crystal & system & functional & remark & result \\
\hline
the reaction CHNH* → CH* + NH* on Mo(321) & - & rev-vdW-DF2 & not checked against measurements & reaction energy (each species adsorbed separately) -0.99 eV \\
splitting of adsorbed SiI$_3$N(CH$_3$)$_2$ into adsorbed SiI$_2$N(CH$_3$)$_2$ and one iodine adatom on the silicon-terminated (210) face of TiSi (axis lengths b < c < a) & - & optB88-vdW//rev-vdW-DF2 & not checked against measurements & reaction energy (each species adsorbed separately) -1.69 eV \\
the reaction SiCl2N(CH3)2* → N(CH3)2* + SiCl2* on Si-terminated tetragonal MoSi2(112) & - & r2SCAN+rVV10//rev-vdW-DF2 & not checked against measurements & reaction energy (each species adsorbed separately) 0.27 eV \\
a-Si$_3$N$_4$ with an areal density of 4.3 per nm² for NH$_2$ and 4.3 per nm² for NH & reaction pyrrole → NC4H4* + H* (by N-H scission, opening one of the surface's Si-N bonds), cell footprint 1.16 nm² & optB88-vdW//r2SCAN+rVV10 & not checked against measurements; its edge-sharing tetrahedra may be unusually reactive; one patch of a glass that a learned potential made; the slab has a lower form & reaction energy (from the separated reactants to the adsorbed products, with the surface annealed) -0.73 eV \\
surface reaction CHCHCCH$_2$O(ads) + O(ads) → CCHCCH$_2$O(ads) + OH(ads) on Ru(10$\bar{1}$1) & - & RPBE//rev-vdW-DF2 & not checked against measurements & reaction energy (each species adsorbed separately) 0.54 eV \\
reaction AlH(hfac)* → Al(hfac)* + H* on Rh(111) & hfac: hexafluoroacetylacetonate & rev-vdW-DF2 & this method puts whole depositions too far uphill & reaction energy (each species adsorbed separately) -0.02 eV \\
reaction NH2* + O* → NH* + OH* on Ni/Si-terminated NiSi(010) (axes b < a < c) & - & r2SCAN+rVV10//rev-vdW-DF2 & not checked against measurements & reaction energy (each species adsorbed separately) 0.13 eV \\
the reaction CH3CH(CH3)CH3* → CH3C(CH3)CH3* + H* on N/Ti-terminated TiN(100) & - & r2SCAN+rVV10//rev-vdW-DF2 & not checked against measurements & reaction energy (each species adsorbed separately) 0.82 eV \\
breakup of surface-bound SiBr$_2$Cl$_2$ into surface-bound SiBrCl$_2$ and Br fragments on (021)-oriented, Si-terminated C49 TiSi$_2$ (crystal axes chosen so that a < c < b) & - & r2SCAN+rVV10//rev-vdW-DF2 & not checked against measurements & reaction energy (each species adsorbed separately) -1.46 eV \\
amorphous TiO$_2$ film surface with an areal OH density of 4.1/nm² & reaction O-[C3H9Si]* + Hf(NMe2)4 → O-Hf(NMe2)3* + [C3H9Si]NMe2 (Hf(NMe2)4 = tetrakis(dimethylamido)hafnium) at a full inhibitor layer of (dimethylamino)trimethylsilane (bound by SiMe3(NMe2) + H* → SiC3H9* + C2H7N; 3.4 per nm²), less one molecule per cell,, cell footprint 1.46 nm² & rev-vdW-DF2//r2SCAN+rVV10 & not checked against measurements; one patch of a glass that a learned potential made & reaction energy (from the separated reactants to the adsorbed products) -0.20 eV; reaction energy (from the separated reactants to the separated products) -0.37 eV \\
H-passivated Si(100)-2×1 with each dimer atom bonded to one H & reaction Si-H* + AcOH → Si-OAc* + H2 (AcOH = acetic acid), cell footprint 1.18 nm² & ωB97M-V//r2SCAN+rVV10 & not checked against measurements & reaction energy (from the separated reactants to the adsorbed products) -0.81 eV; reaction energy (from the separated reactants to the separated products) -0.74 eV; desorption energy of the gaseous product 0.07 eV \\
Al–I bond scission in AlI* to give Al* and I* on Al-terminated Al$_3$Ta(110) & - & r2SCAN+rVV10//rev-vdW-DF2 & this method puts whole depositions too far uphill; the surface itself rearranges & reaction energy (each species adsorbed separately) -0.33 eV \\
elementary step Al(N(CH$_3$)$_2$)2* + TiBr$_4$* → Al(N(CH$_3$)$_2$)2Br* + TiBr$_3$* over Al$_3$Ti(110) with Al termination & - & RPBE//rev-vdW-DF2 & this method puts whole depositions too far uphill; the program warned about an electronic state & reaction energy (each species adsorbed separately) -0.03 eV \\
the reaction N(CH3)2* → CH3N* + CH3* on Al-terminated γ-TiAl(110) & - & optB88-vdW//rev-vdW-DF2 & not checked against measurements & reaction energy (each species adsorbed separately) -0.47 eV \\
organosilicate glass (SiCOH) with CH2 as a quarter of its bridges (modelled as Si32C16O48H32) & reaction Si-O + H2O → Si-OH + H-O of one molecule with one Si-O bond, at one 1.64 Å bond picked as typical, with the attacked Si bonded to 2 O and 2 C, and the leaving O to 2 Si at an angle of 131° to the bond & rev-vdW-DF2 on r2SCAN+rVV10 geometries & the same calculation in r2SCAN+rVV10 missed its lab check on reaction energies; the glass is a bond-switching model & reaction energy (from the free gas and the empty glass, negative if favourable) 0.78 eV \\
dissociation of adsorbed cyclo[CH(SiH$_3$)CHCHCHCH] into adsorbed Cp and adsorbed SiH$_3$ on Ru/Si-terminated CsCl-type RuSi(110) & - & r2SCAN+rVV10//rev-vdW-DF2 & not checked against measurements & reaction energy (each species adsorbed separately) 0.28 eV \\
otherwise H-terminated 4H-SiC(0001) & reaction GeH4(g) → GeH3* + H* (dissociative adsorption) at two neighbouring top atoms (bare Si and bare Si), cell cross-section 0.98 nm² parallel to the surface & HSE06-D3(BJ)//r2SCAN+rVV10 & not checked against measurements; its electronic state is in doubt; other bonds change too & reaction energy (from the separated reactants to the product) -2.16 eV \\
Co(0001) with a terrace Cl density of 4.8 per nm² & etch step *CoCl2 + *Cl → CoCl3(g) (the Co is an adatom, and takes Cl from the terrace), simulation cell with a 0.84 nm² cross-section parallel to the surface & rev-vdW-DF2//r2SCAN+rVV10 & not checked against measurements; the open-shell product is less sure & reaction energy (to the separated products) 3.91 eV; desorption energy of the gaseous product 3.79 eV \\
TaBr* dissociation to Ta* and Br* on the Si-terminated TaSi$_2$(10$\bar{1}$2) surface & - & r2SCAN+rVV10//rev-vdW-DF2 & this method puts whole depositions too far uphill & reaction energy (each species adsorbed separately) 1.25 eV \\
(111) surface of germanium with one Cl atop every top-layer Ge atom & etch step (*Ge)GeCl3 → *GeCl + GeCl2(g) (GeCl2 leaving; once the site has reacted with 2 HCl), simulation cell with a 1.25 nm² cross-section parallel to the surface & HSE06-D3(BJ)//r2SCAN+rVV10 & r2SCAN+rVV10 missed its lab check on desorption; includes the strain of a crowded layer & reaction energy (to the separated products) 0.10 eV; desorption energy of the gaseous product 0.45 eV \\
amorphous SiO$_2$ film surface with an areal OH density of 4.1/nm² & reaction C3H9OSi* + H* → C3H10OSi at a full inhibitor layer of hexamethyldisilazane (bound by SiMe3(NHSiMe3) + H* → SiC3H9* + SiC3H11N; 2.8 per nm²), cell footprint 1.45 nm² & HSE06-D3(BJ)//r2SCAN+rVV10 & r2SCAN+rVV10 missed its lab check on layers' densities and losses; one patch of a glass that a learned potential made; the slab has a lower form & reaction energy (to the adsorbed products) 1.56 eV; reaction energy (to the separated products) 2.31 eV; desorption energy of the gaseous product 0.74 eV \\
reaction HMe-amd* → Me-amd* + H* on Si-terminated NiSi2(111) & HMe-amd: N,N'-dimethylacetamidine, Me-amd: N,N'-dimethylacetamidinate & rev-vdW-DF2 & not checked against measurements & reaction energy (each species adsorbed separately) -0.34 eV \\
the reaction C2H5* → C2H4* + H* on Al-terminated θ-CuAl2(001) precovered with 4.1 C2H5 per nm² & 1.46 nm² cell & r2SCAN+rVV10//rev-vdW-DF2 & not checked against measurements; the surface itself rearranges & reaction energy (each species adsorbed separately) 0.11 eV \\
surface reaction CF$_3$C(O)O_ads → CF$_2$C(O)O_ads + F_ads on single-crystal Cu(111) & - & optB88-vdW//rev-vdW-DF2 & not checked against measurements & reaction energy (each species adsorbed separately) 0.74 eV \\
the reaction NH* → H* + N* on Ir(211) & - & RPBE//rev-vdW-DF2 & not checked against measurements & reaction energy (each species adsorbed separately) -0.13 eV \\
Al(CH3CH(CH2)CH3)2* + RuCl4* → Al(CH3CH(CH2)CH3)2Cl* + RuCl3* on the Al-terminated RuAl(100) surface & - & optB88-vdW//rev-vdW-DF2 & this method puts whole depositions too far uphill; a bond is so stretched that an adsorbate may be little more than its pieces & reaction energy (each species adsorbed separately) -0.73 eV \\
the reaction AlBr3* → AlBr2* + Br* on Al/Sc-terminated Al3Sc(111) & - & optB88-vdW//rev-vdW-DF2 & this method puts whole depositions too far uphill & reaction energy (each species adsorbed separately) -0.19 eV \\
NH$_2$N* → NH$_2$* + N* on the Hf/N-terminated HfN(100) surface & - & r2SCAN+rVV10//rev-vdW-DF2 & not checked against measurements; the program warned about an electronic state & reaction energy (each species adsorbed separately) -1.27 eV \\
SiHCl$_2$* → SiCl$_2$* + H* on the Si-terminated Mo$_5$Si$_3$(110) surface & - & rev-vdW-DF2 & not checked against measurements & reaction energy (each species adsorbed separately) -0.11 eV \\
amorphous HfO$_2$ film surface with an areal OH density of 6.7/nm² & reaction O-H* + SiMe2(NMe2)2 → O-SiMe2(NMe2)* + HNMe2 (SiMe2(NMe2)2 = bis(dimethylamino)dimethylsilane), cell footprint 1.19 nm² & ωB97M-V//r2SCAN+rVV10 & not checked against measurements; one patch of a glass that a learned potential made; other bonds change too & reaction energy (from the separated reactants to the separated products) -0.78 eV; desorption energy of the gaseous product 0.59 eV \\
the reaction CH3C(CH2)NCHC* → CH2C(CH2)NCHC* + H* on Ni-terminated δ-Ni2Si(100) (axes b < a < c) & - & r2SCAN+rVV10//rev-vdW-DF2 & not checked against measurements; the surface itself rearranges & reaction energy (each species adsorbed separately) 0.26 eV \\
amorphous Ta$_2$O$_5$ film surface with an areal OH density of 4.7/nm² & reaction [C2H5O]* + MoCl5 → Cl* + [C2H5O]MoCl4 at a full inhibitor layer of ethanol (bound by EtOH + OH* → C2H5O* + H2O; 4.7 per nm²), less one molecule per cell,, cell footprint 1.27 nm² & HSE06-D3(BJ)//r2SCAN+rVV10 & not checked against measurements; in the adsorbed product the ligand only bridges to the surface; one patch of a glass that a learned potential made; the slab has a lower form & reaction energy (from the separated reactants to the adsorbed products) -1.36 eV \\